First-principles data

According to DFT-r2SCAN, the L12 VPd3 (111) surface (thickness t = 6.6 Å) has a work function Φ of 4.7 eV.
According to DFT-r2SCAN, a slab model of the (101) surface of platinum monosilicide (approximately 8 Å thick, with Pd on the outermost Pt sites) has a work function Φ of 4.5 eV.